Simulation summary

amorphous In-Ga-Zn oxide (In:Ga:Zn = 2:3:1), Ga atom (bonded to 4 O; 3.56 Å from the defect) at interstitial H (charge -1; as H on metal; nearest metals Zn at 1.6 Å, Ga at 2.6 Å, Ga at 2.7 Å, Ga at 3.1 Å and Ga at 3.1 Å) by HSE06 on r2SCAN geometries (remark: such values missed their lab check; a learned potential made the glass; usually not the lowest form at this charge) → ⁷¹Ga QCC (C_Q) -20.5 MHz
gas-phase reaction SiH(NMe2)3 → SiH2(NMe2)2 + MeN=CH2 by PBE0-D3(BJ) (remark: not checked against measurements) → ΔH(298 K) of reaction 172.3 kJ mol⁻¹, reaction entropy at a temperature of 298 K and a pressure of 1 bar 179 J/(mol K)
surface reaction SiI₃_ads → SiI₂_ads + I_ads on C54-type TiSi₂(131) terminated by both Si and Ti atoms (axis convention a < b < c) by r2SCAN+rVV10//rev-vdW-DF2 (remark: not checked against measurements) → surface reaction energy ΔE, each adsorbate in its own cell -0.46 eV
Mo(110) with subsurface interstitial H, H in its lowest-energy position at depths up to 2.15 Å, 1.8 atoms nm⁻² by RPBE on rescaled rev-vdW-DF2 geometries (remark: the same calculation in rev-vdW-DF2 missed its lab check on pure metals) → absorption energy of H relative to ½ H₂(g) (negative = exothermic) 0.84 eV, relative energy vs. surface H 1.42 eV
SnF₄ (001) surface, reaction Sn(acac)3* + F* → Sn vacancy + SnF(acac)3(g) at a top Sn atom (originally bonded to 6 F), A = 1.65 nm² per surface cell by r2SCAN+rVV10 (remark: not checked against measurements; a state may be metastable; crowded by its periodic images) → etch product desorption energy 4.05 eV
3C-SiC, palladium incorporated on the silicon sublattice by HSE06 → d_min(Pd–C), q = +2 2.00 Å, Pd dopant offset from the lattice site at q = +2 0.01 Å, d_min(Pd–C), q = +1 2.01 Å, Pd dopant offset from the lattice site at q = +1 0.02 Å, d_min(Pd–C), q = 0 2.03 Å, Pd dopant offset from the lattice site at q = 0 0.00 Å
gas-phase dissociation ZnCl(dmp)⁻ → ZnCl + dmp⁻, dmp: 3-dimethylaminopropyl by ωB97M-V//ωB97X-D3(BJ) (remark: not checked against measurements; the ion is at best metastable; a dipole-bound anion wouldn't show in this basis) → 0 K dissociation energy 3.32 eV
monoclinic ZrO₂, fluorine incorporated on the oxygen sublattice, charge 0, spin 1/2, on the O site with 3 Zr at a mean 2.09 Å, about C1 symmetry, nucleus: Zr with 7 O at 2.06 to 2.25 Å, 3.41 Å from the atom with the most spin by DD-PBE0 on HSE06 geometries (remark: hardly checked against measurements for such a metal; much of the isotropic part may be the PAW potential's error; the isotropic part is numerically unsure by about 3 MHz; the orbital term is left out, and may be large; the isotropic part lacks core polarization) → isotropic hyperfine parameter a for zirconium-91 -5.83 MHz
the transition state in the aqueous cleavage of the Ga-O bond of [Ga(OH)3-OSi(OH)3]⁻ (a cluster model of a silicate of Ga) by OH⁻, 3 further explicit waters, etchant at 1 mol/L, hydrolysis; at this point: Ga-O breaks by B3LYP-D4/C-PCM (remark: continuum solvation is poor at so high a charge) → distance between the central Ga and the leaving O 2.633 Å, unsigned wavenumber of the imaginary mode 104 cm^-1
α-quartz SiO₂, interstitial lithium atom paired with zirconium incorporated on the silicon sublattice, charge +1, atom: Zr with 4 O at 1.91 to 1.99 Å, part of the defect by r2SCAN → ground-state q_Bader(Zr) 2.63 e
gas-phase ion-pair formation e⁻ + GaMe(SiMe3) → Ga(SiMe3)⁺ + CH3⁻ + e⁻ by B2GP-PLYP-D3(BJ)//ωB97X-D3(BJ) (remark: not checked against measurements) → thermochemical threshold Eth(0 K) 8.25 eV
alpha-SnO (space group P4/nmm), germanium incorporated on the tin sublattice by DD-RSH-CAM (remark: this method missed its lab check) → stable dopant charge state q (the only one) 0.00 e
otherwise clean Al0.25Ga0.75N(10-10), reaction Mg(C5H5)2(g) + NH2* → NH(MgC5H5)* + C5H6(g) (exchange with a surface group; the two bonds swap partners) at a surface Ga atom, a neighbouring N bears H, 1.29 nm² cell by transition-state theory on r2SCAN+rVV10 (remark: not checked against measurements; a higher saddle may lie on the way; crowded by its periodic images; one random arrangement of the alloy; the saddle covers only a later part of the step) → log10[k(700 °C)/s⁻¹], starting from the first state of the path 4.9, log10[k(900 °C)/s⁻¹], starting from the first state of the path 6.3, log10[k(1100 °C)/s⁻¹], starting from the first state of the path 7.3
a-InGaZnO (In:Ga:Zn = 1:3:6), O atom (bonded to 2 Ga and 2 Zn; 3.26 Å from the defect) at interstitial H (charge -1; as a hydroxyl; nearest metals Ga at 2.3 Å, Zn at 2.4 Å, Zn at 2.7 Å, Zn at 2.8 Å and In at 3.0 Å) by LAK on r2SCAN geometries (remark: such values missed their lab check; a learned potential made the glass; metals trap two of the electrons, and in HSE06 such forms are almost never as stable as charge +1) → C_Q(¹⁷O) -2.44 MHz
gas-phase dissociative ionization e⁻ + SnCl(NMe2)2 → Sn(NMe2)2⁺ + Cl + 2 e⁻ by B2GP-PLYP-D3(BJ)//ωB97X-D3(BJ) (remark: not checked against measurements) → thermochemical threshold Eth(0 K) 9.26 eV
post-reactive complex in the gas-phase abstraction reaction of H atoms with WO₂Cl₂ to give WO₂Cl and HCl, spin-1/2 state by ωB97X-D3(BJ) → ΔS(298 K, 1 bar) relative to separated reactants -77.8 J/(mol K), q_Hirshfeld (first reactant fragment) -0.16 e, net spin population on the first reactant fragment 0.98